LiMgHf2Rh4 (R-3m) was studied in r²SCAN, where its interband imaginary permittivity ε″ at 0.5 eV equals 44, its interband imaginary permittivity ε″ at 0.75 eV equals 64, its interband imaginary permittivity ε″ at 1 eV equals 57, its interband imaginary permittivity ε″ at 1.25 eV equals 35, its interband imaginary permittivity ε″ at 1.5 eV equals 25 and its interband imaginary permittivity ε″ at 2 eV equals 9.9.